{"formula": "the aqueous oxidation of the Ge-Si bond of GeH(OH)2-SiH3 (a cluster model of SiGe) by H2SO5", "case": "3 further explicit waters, etchant at 1 mol/L, its parts already together, multistep oxidation", "xc": "ωB97M-V/C-PCM//B3LYP-D4", "remark": "this method missed its lab check; the change with temperature is unreliable; ωB97M-V's barriers for Ge and SiGe are far above those from measured etch rates", "log10 of the reaction rate per bond in 1/s from the Eyring equation at 80 °C with the preassociated etchant complex at 1 M": -0.5, "log10 of the reaction rate per bond in 1/s from the Eyring equation at 130 °C with the preassociated etchant complex at 1 M": -0.1}
{"formula": "beta-Ga2O3", "sg": "C2/m", "case": "Fe on Ga's site next to In on Ga's site, charge 0, spin 5/2, on the Ga site with 6 O at a mean 2.00 Å and the Ga site with 6 O at a mean 2.00 Å, about C1 symmetry, nucleus: Ga with 4 O at 1.82 to 1.85 Å, 3.35 Å from the atom with the most spin", "xc": "r2SCAN on HSE06 geometries", "C_Q(⁶⁹Ga) [MHz]": 12.6, "net spin within the atom's Voronoi cell [electrons]": 0.009}
{"formula": "vacuum-separated ZrO2 (100) slab containing 6 cation planes and constructed from the non-centrosymmetric orthorhombic structure (space group Pca2_1)", "case": "polar c direction, nothing adsorbed, each 51 Å² 1×2 cell with 1 O vacancy and 1 Zn in place of Zr, Zn in the second cation plane from the top", "xc": "r2SCAN on r2SCAN+rVV10 geometries", "remark": "not checked against measurements", "E_sol (wurtzite ZnO consumed, monoclinic ZrO2 released) [eV per Zn]": 1.037, "change in vacuum-level offset upon doping (face nearer the dopants minus far face) [eV]": 0.19}
{"formula": "Ta/Pd(111) (single adatom, B step, triangular microfacet)", "xc": "DFT-PBEsol", "remark": "the adatom is metastable, as it's lower once it enters or rearranges the surface; the program warned about an electronic state", "nearest-neighbour distance to Pd at the foot of the step [Å]": 2.40, "net Bader charge at the bottom of the step [e]": 1.32, "absolute Hirshfeld spin moment at the foot of the step [μB]": 0.00}
{"formula": "amorphous oxide with a metal composition of In:Ga:Zn = 2:3:1", "case": "O atom (bonded to 2 In and 2 Ga; 3.49 Å from the defect) at an O vacancy holding one H (charge +1; as H on metal; the missing O was bonded to 1 In, 1 Ga and 2 Zn; nearest metals Zn at 1.9 Å, Zn at 2.0 Å, Ga at 2.1 Å, In at 2.4 Å and In at 3.3 Å)", "xc": "DFT (r2SCAN)", "remark": "such values missed their lab check; a learned potential made the glass", "nuclear quadrupole coupling constant C_Q of ¹⁷O [MHz]": 3.00, "EFG tensor asymmetry": 0.65}
{"formula": "bare Al(111)", "case": "band of the symmetric C-H stretch of CH3 bonded to N (mixed with the antisymmetric C-H stretch of CH3 bonded to N; 8 modes per cell) at the reacting site after the step Hf(NMe2)4 → Hf(NMe2)3* + NMe2*, 1.1 nm² cell", "xc": "rev-vdW-DF2", "remark": "not checked against measurements; the product may have lower forms", "infrared band strength per cell for out-of-plane polarisation [km/mol]": 140}
{"formula": "amorphous oxide with a metal composition of In:Ga:Zn = 4:1:1", "case": "O atom (bonded to 2 In and 1 Ga at 1.86 to 2.12 Å), pristine, quenched model 7", "xc": "r2SCAN with semicore states", "remark": "such values missed their lab check; a learned potential made the glass", "nuclear quadrupole coupling constant C_Q of ¹⁷O [MHz]": 4.09}
{"formula": "amorphous oxide with a metal composition of In:Ga:Zn = 1:3:6", "case": "Ga atom (bonded to 4 O at 1.81 to 1.91 Å), pristine, quenched model 5", "xc": "r2SCAN with semicore states", "remark": "such values missed their lab check; a learned potential made the glass; the sign means little, as η is near 1", "NQCC C_Q for Ga-71 [MHz]": -19.4}
{"formula": "H-abstraction step of adsorbed Mo((CH3)3CN)2(N(CH3)2)2 on Mo(110) at an Al areal density of 14.3 nm⁻², yielding Mo((CH3)3CN)2(CH3NCH2)(N(CH3)2)* and H*", "case": "surface cell area 1.75 nm²", "xc": "harmonic transition-state theory on optB88-vdW//rev-vdW-DF2", "remark": "the same calculation in rev-vdW-DF2 missed its lab check on clean surfaces' barriers; may be too fast, as any rise to the separated fragments isn't counted", "log10 of the rate constant of the forward reaction in s⁻¹ at 200 °C": 2.1, "log10 of the rate constant of the forward reaction in s⁻¹ at 300 °C": 4.1, "log10 of the rate constant of the forward reaction in s⁻¹ at 400 °C": 5.5, "log10 of the reaction probability per incident gas molecule at 300 °C": -1.1}
{"formula": "rutile SnO2", "case": "In_Sn-Nb_Sn complex, charge +1, spin 1/2, about Cs symmetry, nucleus: Nb with 6 O at 1.90 to 2.05 Å, part of the defect, 5.02 Å from the atom with the most spin", "xc": "PBEsol on HSE06 geometries", "remark": "not checked against measurements", "⁹³Nb quadrupolar coupling constant (C_Q) [MHz]": 33.4}
{"formula": "SeWS/SWSe bilayer of Janus WSSe in the AbA BcB configuration", "case": "strain: +4% biaxial, stacking order: bottom → top, anions: uppercase", "xc": "rev-vdW-DF2 with spin-orbit coupling", "remark": "not checked against measurements", "valence-band splitting Δ_v(K) between the two highest bands [meV]": 89, "avg. ESP at upper-layer atoms minus avg. ESP at lower-layer atoms [mV]": -83.5}
{"formula": "second activated complex formed as HF splits the silicon–oxygen bond of SiH2(GeH3)-OH (a cluster mimicking SiGe) in aqueous solution", "case": "3 further explicit waters, etchant at 1 mol/L, associative path; at this point: 2 H transfers", "xc": "B3LYP-D4/C-PCM", "Si–O_LG distance (LG: leaving group) [Å]": 1.818, "magnitude of the imaginary wavenumber [cm-1]": 393}
{"formula": "H–Si(110) (one H on each surface Si)", "case": "ordered monolayer of the alkene C14H28 (Si-H* + R-CH=CH2 → Si-CH2CH2R*, R = dodecyl), Γ = 4.79 molecules nm⁻², 2/cell", "xc": "optB88-vdW on rev-vdW-DF2 geometries", "remark": "not checked against measurements", "monolayer formation energy per molecule from the uncoated substrate and the vapor (negative values favorable) [eV]": -2.70}
{"formula": "2×2 Al-adatom reconstruction of clean AlN(0001)", "case": "neutral P atom on N's site, 1.00 nm² supercell", "xc": "r2SCAN+rVV10", "Hirshfeld charge of the P atom (in the second atomic layer) [e]": -0.19, "Hirshfeld charge of the P atom (in the sixth atomic layer) [e]": -0.21}
{"formula": "gaseous MgH(NiPr2)⁺", "case": "doublet, cation of: (diisopropylamido)hydridomagnesium", "xc": "ωB97X-D3(BJ)", "Mg Hirshfeld charge [e]": 0.66, "net Hirshfeld charge on the single-atom hydrogen ligand of the central magnesium [e]": -0.20, "Hirshfeld charge on the diisopropylamide ligand [e]": 0.54, "net Hirshfeld spin population at the Mg site": 0.03, "Hirshfeld spin population of the monatomic H ligand on the central Mg": 0.00, "spin population on the N(iPr)2 ligand (Hirshfeld)": 0.96}
{"formula": "ordinary Al–O bond near the interface between the Al2O3 film and the Ge(001) surface", "case": "0.9 Å into the amorphous Al2O3 from interface 1, the upper (001) face of Ge against Al2O3, total charge 0, reaction: Al-O + H2O → Al-OH + H-O", "xc": "r2SCAN+rVV10", "remark": "one path at one site in one model; an end point may not be fully relaxed; the end is hardly a minimum; not checked against measurements", "E_FS − E(site⁰) − E(H2O, gas) [eV]": -0.08}
{"formula": "amorphous HfO2 with an OH coverage of 6.7 nm⁻²", "case": "etch step *Hf + *OH + HF(g) + HF(g) → *Hf-F + HF(g) + H2O(g) (HF turning OH into H2O, with a second HF as the proton's relay), 1.19 nm² surface cell", "xc": "ωB97M-V//r2SCAN+rVV10", "remark": "not checked against measurements; a better way to the gas may need less; one patch of a glass that a learned potential made", "total desorption energy of both gaseous products [eV]": 1.96}
{"formula": "amorphous oxide of In and Ga in the atomic ratio 2:1", "case": "O atom (bonded to 3 In and 1 Ga; 3.02 Å from the defect) at an O vacancy holding one H (charge -1; as H on metal; the missing O was bonded to 2 In and 1 Ga; nearest metals Ga at 1.6 Å, In at 1.9 Å, In at 2.4 Å, In at 3.1 Å and Ga at 3.1 Å)", "xc": "HSE06 on r2SCAN geometries", "remark": "such values missed their lab check; a learned potential made the glass; metals trap two of the electrons, and in HSE06 such forms are almost never as stable as charge +1", "nuclear quadrupole coupling constant C_Q of ¹⁷O [MHz]": -3.16}
{"formula": "bixbyite Y2O3", "case": "F_O-V_O complex, q = 0, S = 1/2, approximately C1 symmetry", "xc": "r2SCAN on HSE06 geometries", "spin population summed over all F atoms [electrons]": 0.05, "spin population summed over all O atoms [electrons]": 0.31, "spin population summed over all Y atoms [electrons]": 0.63}
{"formula": "O3 adsorbed on Pt(111), with a quarter layer of O in fcc hollows (2×2)", "case": "coverage 0.94 per nm², intact", "xc": "rev-vdW-DF2", "remark": "at best metastable, as a reacted form is lower in r2SCAN+rVV10; a bond of the surface opens", "shortest bond from adsorbate O to surface Pt [Å]": 2.03}
{"formula": "gas-phase dissociation InCl2(hfac)⁻ → InCl2⁻ + hfac", "case": "hfac: hexafluoroacetylacetonato", "xc": "ωB97M-V//ωB97X-D3(BJ)", "remark": "not checked against measurements", "reaction energy for dissociation at 0 K [eV]": 3.08}
{"formula": "GaN(10-10), with one NH2 on each top Ga and one H on each top N", "case": "surface Ga atom (bonded to 3 N, and to S of the adsorbate; 1.8 Å below the adsorbate-free surface's top heavy atom) beside the adsorbed product of the step NH2* + H2S → SH* + NH3, coverage 1.01 per nm²", "xc": "HSE06 ΔSCF on r2SCAN+rVV10 geometries", "remark": "its lab check passed, but had no case like this; the product may have lower forms", "binding energy offset of the gallium 2p3/2 photoemission peak from the substrate's own peak [eV]": 0.29}
{"formula": "diffusion of P toward the bulk at the Ni/Si-terminated NiSi(111) surface", "case": "b shortest, c longest axis, 1.3 P atoms/nm², from the most stable site on top to the most stable one up to 2.15 Å below the surface", "xc": "BEEF-vdW + harmonic transition-state theory on rescaled rev-vdW-DF2 geometries and vibrations", "remark": "not checked against measurements; the saddle leads to a state with a displaced host atom", "common logarithm of the first-order rate constant (s⁻¹) at 200 °C": -22.3, "common logarithm of the first-order rate constant (s⁻¹) at 300 °C": -16.3, "common logarithm of the first-order rate constant (s⁻¹) at 400 °C": -12.0}
{"formula": "SiH2Cl2* dissociation to SiH2Cl* and Cl* on the Co/Si-terminated CoSi(100) surface at a preadsorbed PF3 coverage of 4.3 nm⁻²", "case": "surface cell area 1.17 nm²", "xc": "RPBE//rev-vdW-DF2", "remark": "not checked against measurements", "reaction energy at infinite separation of the adsorbed species [eV]": -0.26}
{"formula": "(101)-oriented alpha-cristobalite SiO2 with 4.9 Q3 Si-OH surface sites per nm²", "case": "gain peak (mostly the O-H stretch of hydrogen-bonded OH bonded to Ge) in the infrared difference spectrum (after less before, reacting groups only, field normal to the surface, 20 cm-1 line width) of the step Ge-O-H* + Hf(NMe2)4 → Ge-O-Hf(NMe2)3* + HNMe2 (earlier: GeCl4 binds at O-H and loses Cl as HCl, then H2O replaces the grafted group's Cl with OH, releasing HCl (three times)), cell area 1.6 nm²", "xc": "r2SCAN+rVV10", "remark": "not checked against measurements; the product may have lower forms", "IR band strength gained per cell, quoted for a single line with the same peak height [km/mol]": 27}
{"formula": "a-SiO2 (1 OH : 6 Si) with a single Co interstitial", "case": "Fermi level at the middle of the band gap", "xc": "DFT (r2SCAN)", "remark": "not checked against measurements; the glass is a bond-switching model", "equilibrium charge state [e]": 0.00}
{"formula": "the aqueous cleavage of the Al-N bond of Al(OH)2(H2O)-NHAl(OH)2(H2O) (a cluster model of AlN) by acetic acid", "case": "3 further explicit waters, etchant at 1 mol/L, a path on which the metal first binds the new group", "xc": "r2SCAN-D4/SMD//B3LYP-D4", "remark": "this method missed its lab check; no saddle was found, so a constrained structure stands in for it; includes the metal's uptake of water; the metal may hold too few waters; forms with a further bridge, which can be much lower, were left out", "Gibbs energy at 25 °C of the second transition state, where the aluminum–nitrogen bond breaks, referenced to infinitely separated reactants [kJ/mol]": 14.3}
{"formula": "amorphous Y2Si2O7 network", "case": "reaction Si-O + NH3 → Si-NH2 + H-O of one molecule with one Si-O bond, at one 1.65 Å bond picked for a low product, with the attacked Si bonded to 4 O, and the leaving O to 1 Si and 2 Y at angles of 92° and 122° to the bond, with the molecule beside it, before it reacts", "xc": "r2SCAN+rVV10", "remark": "a learned potential made the glass; other bonds change too", "Bader charge on the attacked Si atom [e]": 3.20, "Bader charge q(O) of the leaving atom [e]": -1.53, "Bader charge on the N atom of the molecule [e]": -1.33, "net atomic charge of the transferred H from Bader analysis [e]": 0.47}
{"formula": "amorphous InGaZnO4", "case": "O atom (bonded to 2 Ga and 1 Zn; 3.18 Å from the defect) at an O vacancy with one H 4.0 Å away (charge -1; as H on metal; the missing O was bonded to 1 In, 1 Ga and 1 Zn; the metals nearest to the vacant site are Ga at 1.4 Å, In at 1.7 Å, Zn at 2.2 Å, Zn at 3.3 Å and In at 3.5 Å)", "xc": "LAK on r2SCAN geometries", "remark": "such values missed their lab check; a learned potential made the glass; metals trap two of the electrons, and in HSE06 such forms are almost never as stable as charge +1", "nuclear quadrupole coupling constant C_Q of ¹⁷O [MHz]": 3.71}
{"formula": "β-YF3", "case": "Ca_Y defect", "xc": "hybrid DFT (HSE06)", "remark": "a lower state may be missing; a further charge may be stable; not checked against measurements", "highest stable charge state [e]": 1, "lowest thermodynamically stable charge state [e]": -1}
{"formula": "reaction of MoF5 with SiHCl3 to form Mo(SiCl3)F4 and HF in the gas phase", "xc": "r2SCAN-D4//ωB97X-D3(BJ) (ωB97X-V for some structures)", "remark": "not checked against measurements", "doublet TS enthalpy relative to isolated reactants (T = 298 K) [kJ/mol]": 129.2}
{"formula": "single Sb atom adsorbed on monolayer 1T-PtS2", "xc": "transition-state theory on HSE06//r2SCAN+rVV10", "remark": "the same calculation in r2SCAN+rVV10 missed its lab check on barriers; assumes that the spin changes freely along the path; functionals disagree on its spin; the prefactor is assumed, and may be tenfold off; only a scale, as the barrier is under 3 kT", "k_hop per path along the easiest direction (T = 400 °C) [s⁻¹]": 1.3e+12}